We ran r2SCAN with semicore states on an O atom (bonded to 1 In and 2 Zn at 1.89 to 2.08 Å) in a-InGaZnO4 (cooling rate 270 K/ps) (melt-quench model no. 6, without defects) (remark: such values missed their lab check; a learned potential made the glass) and found that its ¹⁷O quadrupole coupling C_Q (eQV_zz/h) is 4.49 MHz.